1. AlSiS3 (P-31m, #162): AM05 CBM effective mass 0.43 m_e
2. Mg5S3SeTe (R3m): r²SCAN CBM effective mass 0.26 m_e
3. TiSiO4 (P2/c, #13): BEEF-vdW CBM effective mass 1.75 m_e
4. NaAcPH (P4/nmm, #129): r²SCAN CBM effective mass 0.38 m_e